Within PET-OMat-S (machine-learned potential), Al2Au2S3Te in C2, #5 (remark: without LO-TO splitting) is found to have a maximum zone-center phonon frequency (no LO-TO splitting) of 421 1/cm.

Within PET-OMat-S (machine-learned potential), CdHgSeTe in Fmm2, #42 is found to have a formation energy per atom of -0.35 eV per atom.